DFT results

- ordered PbS<sub>0.2</sub>Se<sub>0.4</sub>Te<sub>0.4</sub> [Immm], neutral Se vacancy, 30-atom cell: HSE06 (remark: doubtful: a reported test of magnetic order or of stability may not show what is said of it) mean outward relaxation of the nearest neighbours around the defect -0.003 Å, maximum host-atom displacement 0.272 Å
- Ag<sub>2</sub>AuVS<sub>4</sub> [I-42m], neutral vanadium vacancy, 32-atom cell: r²SCAN mean outward relaxation of the nearest neighbours around the defect -0.222 Å, maximum host-atom displacement 0.697 Å
- Y<sub>2</sub>RhAl<sub>8</sub> [P4/mmm], neutral Al vacancy (site 1 of 3), 33-atom cell: r²SCAN mean outward relaxation of the nearest neighbours around the defect 0.007 Å, maximum host-atom displacement 0.059 Å
- Ba<sub>3</sub>Sr<sub>3</sub>Ca<sub>8</sub> [P-1], neutral Ba vacancy (next to 2 Ba, 6 Ca and 4 Sr), 28-atom cell: r²SCAN mean outward relaxation of the nearest neighbours around the defect -0.067 Å, maximum host-atom displacement 0.365 Å
- ordered In<sub>0.25</sub>Ga<sub>0.25</sub>Al<sub>0.5</sub>N [P-42c], neutral Al vacancy (site 1 of 2), 32-atom cell: r²SCAN mean outward relaxation of the nearest neighbours around the defect 0.232 Å, maximum host-atom displacement 0.234 Å
- ordered Mg<sub>0.5</sub>Cd<sub>0.5</sub>In<sub>2</sub>O<sub>4</sub> [R3m], neutral O vacancy (next to 3 In and 1 Mg), 28-atom cell: r²SCAN mean outward relaxation of the nearest neighbours around the defect 0.063 Å, maximum host-atom displacement 0.353 Å
- ordered In<sub>0.25</sub>Al<sub>0.75</sub>P<sub>0.625</sub>As<sub>0.375</sub> [P3m1], neutral P vacancy (site 1 of 5), 48-atom cell: r²SCAN mean outward relaxation of the nearest neighbours around the defect -0.202 Å, maximum host-atom displacement 0.512 Å
- Rh<sub>2</sub>Pt [Pnma], neutral Pt vacancy, 24-atom cell: r²SCAN mean outward relaxation of the nearest neighbours around the defect -0.049 Å, maximum host-atom displacement 0.071 Å
- ordered Y<sub>3</sub>Sc<sub>0.5</sub>Al<sub>0.5</sub>N<sub>4</sub> [P2/m], neutral Sc on the Y site (site 1 of 4), 32-atom cell: r²SCAN mean outward relaxation of the nearest neighbours around the defect -0.081 Å, maximum host-atom displacement 0.319 Å
- Ge4Se3Te [Pm], neutral Se vacancy (site 1 of 3), 32-atom cell: r²SCAN+rVV10 mean outward relaxation of the nearest neighbours around the defect -0.454 Å, maximum host-atom displacement 0.504 Å
- Ag2SbAlS4 [P1], neutral S vacancy (site 4 of 4), 32-atom cell: PBEsol mean outward relaxation of the nearest neighbours around the defect -0.619 Å, maximum host-atom displacement 1.236 Å
- Ti<sub>2</sub>PtSi<sub>2</sub> [P4/mbm], neutral Ti on the Pt site, 30-atom cell: r²SCAN mean outward relaxation of the nearest neighbours around the defect 0.001 Å, maximum host-atom displacement 0.058 Å